First-principles data

ZnEt2 adsorbed on a free monolayer of WS2, coverage 0.72 per nm², intact by r²SCAN+rVV10 -> smallest interatomic distance between non-bonded adsorbate Zn and surface S atoms 3.59 angstrom